First-principles data

Within transition-state theory on optB88-vdW//r2SCAN+rVV10, bis(ethylcyclopentadienyl)ruthenium adsorbed on a full inhibitor layer of methanesulfonic acid (bound by MeSO3H + OH* → CH3SO3* + H2O; 3.4 per nm²) on amorphous SiO₂ with 4.1×10¹⁴ OH/cm² (1.45 nm² surface unit cell, gas-phase pressure of 10 Pa) (remark: not checked against measurements; one patch of a glass that a learned potential made; the slab has a lower form; with estimated vibrations) is found to have a log10 of the equilibrium fractional coverage by the intact molecule at 250 °C, ignoring reactions of -5.6.
Dicarbonyl(methylcyclopentadienyl)(nitrosyl)molybdenum adsorbed on a full inhibitor layer of acetic acid (bound by AcOH + NH2* → C2H3O2* + NH3; 4.3 per nm²), less one molecule per cell, on amorphous Si₃N₄, surface groups: 4.3 NH₂/nm² + 4.3 NH/nm² (1.16 nm² surface unit cell, gas-phase pressure of 10 Pa) was studied in transition-state theory on ωB97M-V//r2SCAN+rVV10 (remark: not checked against measurements; one patch of a glass that a learned potential made; the slab has a lower form; with estimated vibrations), where its log10 of the equilibrium fractional coverage by the intact molecule at 250 °C, ignoring reactions equals -5.5.
Bis(ethylcyclopentadienyl)ruthenium adsorbed on a full inhibitor layer of 1,2-ethanedithiol (bound by ethanedithiol → C2H5S2* + ½ H2; 3.2 per nm²), less one molecule per cell, on bare ruthenium(0001) (1.57 nm² surface unit cell, gas-phase pressure of 10 Pa) was studied in transition-state theory on optB88-vdW//r2SCAN+rVV10 (remark: not checked against measurements; with estimated vibrations), where its log10 of the equilibrium fractional coverage by the intact molecule at 250 °C, ignoring reactions equals -1.6.
Within transition-state theory on r2SCAN+rVV10, HfCl4 adsorbed on a full inhibitor layer of CF3COOH (bound by CF3COOH → C2OF3* + O* + ½ H2; 3.4 per nm²), less one molecule per cell, on bare tungsten(110) (1.48 nm² surface unit cell, gas-phase pressure of 10 Pa) (remark: not checked against measurements; with estimated vibrations) is found to have a log10 of the equilibrium fractional coverage by the intact molecule at 250 °C, ignoring reactions of -0.2.